compound & space group & case & theory & remark & result & lab value \\
\hline
orthorhombic TaV$_2$C$_3$ & Immm, no. 71 & - & DFT (PBE) & - & volume 10 Å³ per atom & - \\
wurtzite GaN & - & neutral N$_{\mathrm{i}}$, 36 atoms per supercell & DFT-LDA & - & theoretical widest gap near the Fermi level 0.529 eV; theoretical gap between filled and empty levels 0.000 eV & undoped GaN (wurtzite, P63mc): band gap 3.42 eV \\
(10$\bar{1}$0)-oriented trigonal PtZnSn$_2$ surface & P$\bar{3}$m1, no. 164 & 11.4 Å thick film & DFT (PBEsol) & - & work function 4.3 eV & - \\
(11$\bar{2}$0)-oriented rhombohedral Ga$_5$PAs$_4$ surface & R3m, no. 160 & 6.0 Å thick film & DFT-LDA & - & ionization potential 5.3 eV & - \\
HfZrCN & R3m & - & r2SCAN+rVV10 & - & density of states within about 0.4 eV of the Fermi level 0.216 states/eV per atom & - \\
monoclinic Ba$_2$LaNbO$_6$ & C2/m, no. 12 & neutral V$_{\mathrm{La}}$, 40-atom cell, μ$_i$ = μ$_i$(pure element) & DFT (PBEsol) & - & defect formation energy 11.9 eV & - \\
(010)-oriented monoclinic SnGe$_2$SeTe$_2$ surface & Cm, no. 8 & 6.3 Å thick film & HSE06@PBE & - & electron affinity 3.9 eV & - \\
In2TeSe & R3m & sheet, 2 layers & PBE+D3(BJ) & - & theoretical band gap 0.8 eV & - \\
trigonal Ca$_2$Mg$_4$AsBi$_3$ & P3m1, no. 156 & - & PET-OMat-S (machine-learned potential) & - & bulk modulus 39 GPa & - \\
monoclinic NbMo$_2$WTe$_8$ & Pm, no. 6 & - & r2SCAN+D3(BJ)-ATM & doubtful: it includes the strain energy of another functional's geometry & energy of formation -0.3 eV per atom & - \\
monoclinic Ta$_2$NbGe$_3$Si$_3$ & C2, no. 5 & - & DFT-LDA & doubtful: it includes the strain energy of another functional's geometry & energy of formation -0.4 eV per atom & - \\
TiPtSi2 & Pmn21 & (100) surface, 3.5 Å film & DFT (PBEsol) & - & mean distance to the nearest neighbour 2.391 Å; distance between the film's outermost nuclei 1.919 Å; shortest distance between two atoms 2.354 Å & - \\
GeAsSe & - & neutral Se$_{\mathrm{Ge}}$ (site 1 of 2) in a sheet, 24 atoms per supercell & DFT (PBEsol) & doubtful & ionization potential 5.1 eV & - \\
(010)-oriented monoclinic BaPSe$_3$ surface & P2$_1$/c, no. 14 & 8.1 Å thick film & DFT (PBEsol) & - & ionization potential 4.4 eV & - \\
rhombohedral VFe & R$\bar{3}$m, no. 166 & - & DFT (PBEsol) & - & resistivity times mean free path, ρλ (mean over directions) 5.285 10⁻¹⁶ Ω m²; resistivity times mean free path, ρλ (in the basal plane) 5.297 10⁻¹⁶ Ω m²; resistivity times mean free path, ρλ (along c) 5.260 10⁻¹⁶ Ω m² & - \\
GeS$_8$Sb$_2$Sc$_2$Sn & C222, #21 & - & DFT (PBEsol) & doubtful: the gap is so narrow that the bands may be inverted & hole mass (harmonic mean over directions) 0.096 m_e & - \\